{"formula": "MoSi₂", "sg": "I4/mmm", "case": "zinc diffusing interstitially", "xc": "PBEsol on r2SCAN geometries", "remark": "not checked against measurements", "migration barrier (within the (001) plane) [eV]": 2.47, "migration barrier (in all three dimensions) [eV]": 3.36}